First-principles data

## tetragonal MnGaGe in P4/nmm
GGA-PBE results
remark: doubtful
spin polarization around the Fermi energy: -29.32 %

## tetragonal Tl$_2$NiSnTe$_4$ in I$\bar{4}$2m, (100) surface, 4.2 Å thick film
GGA-PBEsol results
remark: doubtful
spin polarization around the Fermi energy: -57.09 %

## Ag, (111) film, about 7 Å thick, with Co for the outermost Ag
GGA-PBE results
spin polarization around the Fermi energy: -81.00 %
largest local magnetic moment (spin contribution): 1.940 μ_B

## MnFe2CoNi2 in P2/m, (001) surface, 6.1 Å film
DFT-LDA results
remark: doubtful
spin polarization around the Fermi energy: -31.78 %

## L10 FePt, (110) surface, 11.4 Å thick film
GGA-PBE results
remark: doubtful
spin polarization around the Fermi energy: -62.05 %

## C38-type MnAlGe, (001) surface, 17.5 Å thick film
GGA-PBEsol results
remark: doubtful
spin polarization around the Fermi energy: -23.66 %

## cubic NiO in Fm$\bar{3}$m, copper-on-nickel substitution (Cu$_{\mathrm{Ni}}$), x_Cu = 6.25%
GGA-PBE results
remark: not the ground state
spin polarization around the Fermi energy: -4.33 %

## CuCr2Se4 in I41/amd
BLYP results
spin polarization around the Fermi energy: 64.75 %
largest local magnetic moment (spin contribution): 2.744 μ_B
measured: CuCr2Se4 (spinel, Fd-3m): ordered moment 2.8079 μB (for Cr, 4.2 K, B site)